First-principles data

compound & space group & system & functional & remark & result \\
\hline
gas-phase electron-impact dissociative ionization e + W(CO)$_{5}$(OH$_{2}$) → W(CO)$_{4}$(OH$_{2}$)⁺ + CO + 2e & - & - & PBE0-D3(BJ)//ωB97X-D3(BJ) & not checked against measurements & thermodynamic threshold (T = 0 K) 9.26 eV \\
O vacancy near the interface of HfO$_{2}$ on SiO$_{2}$ on Si(001) & - & 0.3 Å into the Si from interface 1, the upper (001) face of Si against SiO2, total charge 0, reaction: Si-Si + H2 → Si-H + H-Si & HSE06 & one path at one site in one model; not checked against measurements & initial-state energy relative to the isolated neutral site and gas-phase H$_{2}$ -0.20 eV; E$_{TS}$ − E(site⁰) − E(H$_{2}$, gas) 2.19 eV; ΔE$_{FS}$ vs. neutral site + H$_{2}$(g) 0.63 eV \\
an isolated pair of neutral Ge and Sr atoms & - & lowest electronic state found, head-on collision, by centre-of-mass energy & scalar-relativistic PBE0 & not checked against measurements & distance of closest approach at 1 eV 2.191 Å; distance of closest approach at 3 eV 1.989 Å; distance of closest approach at 10 eV 1.684 Å; distance of closest approach at 30 eV 1.402 Å; distance of closest approach at 100 eV 1.098 Å; distance of closest approach at 300 eV 0.838 Å \\
hexagonal MoP & P-6m2, no. 187 & free-standing 1.75 nm thick (0001) film, 11-atomic-layer slab, P termination on both surfaces, 300 K, current ∥ [11-20] & r²SCAN & not checked against measurements & ballistic electrical conductance per unit width with a rigid -0.2 eV shift of the Fermi level 8.69 G₀/nm; ballistic electrical conductance per unit width with a rigid -0.1 eV shift of the Fermi level 9.19 G₀/nm; ballistic electrical conductance per unit width with a rigid +0.1 eV shift of the Fermi level 13.7 G₀/nm; ballistic electrical conductance per unit width with a rigid +0.2 eV shift of the Fermi level 13.6 G₀/nm \\
the reaction CH3N(CH2)CH2C(CH2)O* + O* → CH2N(CH2)CH2C(CH2)O* + OH* on Cu(111) & - & - & optB88-vdW//rev-vdW-DF2 & the same calculation in rev-vdW-DF2 missed its lab check & E$_{act}$ vs. separately adsorbed reactants 0.63 eV \\
Si-I & - & gold–aluminum defect pair (Au$_\text{Si}$–Al$_\text{Si}$), charge -1, spin 1/2, about Cs symmetry, nucleus: Si with 4 Si at 2.35 to 2.37 Å, 2.36 Å from the atom with the most spin, mean of 2 alike & DD-PBE0 on HSE06 geometries & the isotropic part lacks core polarization & isotropic hyperfine interaction with the ²⁹Si nucleus -13.4 MHz; anisotropic HF interaction constant b for ²⁹Si (defined by A∥ = a + 2b) -3.69 MHz \\
monoclinic GaInO$_{4}$Zn & P2/m, no. 10 & hydrogen–vacancy defect pair (H$_\text{i}$–V$_\text{In}$), Ga and Zn ordered in rows, charge -2, Cs symmetry, local vibrational mode: the 3rd highest of 3, a bend or wag of H across its bond to O & r²SCAN & - & harmonic vibrational frequency 829 cm^-1; harmonic vibrational frequency with ¹⁸O substituted for ¹⁶O at an O site 0.98 Å from the defect H atom 825 cm^-1 \\
the aqueous cleavage of the Ge-H bond of GeH(SiH3)F-H (a cluster model of SiGe) by water & - & 3 further explicit waters, in pure water, associative path & r²SCAN-D4/SMD//B3LYP-D4 & this method missed its lab check; the change with temperature is unreliable; ωB97M-V's barriers for Ge and SiGe are far above those from measured etch rates & log10 of the Eyring rate constant per bond (s⁻¹) in pure water at 80 °C -4.9; log10 of the Eyring rate constant per bond (s⁻¹) in pure water at 160 °C -3.1 \\
froodite (Bi$_{2}$Pd) & - & structure optimized with r2SCAN, axes chosen so that a > c > b & HSE06 & - & average carrier speed at the Fermi level 9.07 ×10⁵ m/s \\
bare TiN(100) slab & - & reaction Ru(tmm)(CO)3 → RuC7H6O3* (in which its C bonds to the surface's N; Ru(tmm)(CO)3 = tricarbonyl(trimethylenemethane)ruthenium), in-plane cell area 1.16 nm², pressure of the gas 10 Pa & transition-state theory on optB88-vdW//r²SCAN+rVV10 & r2SCAN+rVV10 missed its lab check on sticking probabilities; the product can fall back, so it assumes a further step that takes 1 s & log10 of net reaction events per site per second at 150 °C, disregarding competing reactions -3.3; log10 of net reaction events per site per second at 250 °C, disregarding competing reactions -5.6; log10 of net reaction events per site per second at 350 °C, disregarding competing reactions -7.2; log10 of net reaction events per site per second at 450 °C, disregarding competing reactions -8.3 \\
amorphous In-Ga-Zn oxide (In:Ga:Zn = 2:1:1) & - & In atom (with a share of the trapped electrons; neighbours O at 2.14, 2.16, 2.28 and 2.60 Å; nearest metal In at 2.84 Å; 4.36 Å from the defect) at interstitial H (charge -1; as a hydroxyl; nearest metals Ga at 2.4 Å, In at 2.5 Å, In at 2.6 Å, Zn at 2.7 Å and In at 3.0 Å) & r²SCAN & such values missed their lab check, which had only other elements; a learned potential made the glass; it may ionize in a larger cell; metals trap two of the electrons, and in HSE06 such forms are almost never as stable as charge +1 & ¹¹⁵In C_Q -361 MHz; EFG asymmetry parameter η 0.56 \\
amorphous Al$_{2}$O$_{3}$ surface bearing 7.2 OH groups per nm² & - & trimethylaluminium adsorbed on a full inhibitor layer of aniline (bound by aniline + OH* → C6H6N* + H2O; 4.5 per nm²), in-plane cell area 1.11 nm², pressure of the gas 10 Pa & transition-state theory on optB88-vdW//r²SCAN+rVV10 & not checked against measurements; one patch of a glass that a learned potential made; the slab has a lower form; with estimated vibrations & log10 of the equilibrium site occupancy (fraction of sites) by the intact molecule at 250 °C, neglecting reactions -11.9 \\
the reaction AlCpI* → AlI* + (Cp)* on Al/Ni-terminated NiAl(110) & - & - & rev-vdW-DF2 & this method puts whole depositions too far uphill & ΔE$_{r}$ (each adsorbed species calculated separately) 0.18 eV \\
H atom loss from gaseous SnHI to form SnI & - & - & B2GP-PLYP-D3(BJ)//ωB97X-D3(BJ) & not checked against measurements & BDE at 0 K 2.37 eV \\
EtI adsorbed on β-Si3N4(0001) with 6.0 F and 6.0 NH per nm² & - & 0.67 intact molecules per nm² & r²SCAN+rVV10 & - & E$_{def}$,surf 0.02 eV; adsorbate distortion energy 0.00 eV; interaction energy between the distorted adsorbate and distorted surface -0.47 eV; nonlocal vdW term of the adsorption energy -0.26 eV \\
CF$_{2}$ on the aminated (001) surface of monoclinic HfO$_{2}$, carrying 3.8 bridging NH$_{2}$ and 3.8 bridging OH groups per nm² & - & 0.95 intact molecules per nm² & r²SCAN+rVV10 & the surface is metastable, as it has a lower form; at best metastable, as a reacted form is lower in r2SCAN+rVV10; a bond of the surface opens & E$_{def}$,surf 1.27 eV; adsorbate distortion energy 0.22 eV; interaction energy between the distorted adsorbate and distorted surface -2.99 eV; nonlocal vdW term of the adsorption energy -0.16 eV; change in zero-point energy upon adsorption 0.11 eV; highest harmonic ν̃ of the adsorbate 1112 cm^-1 \\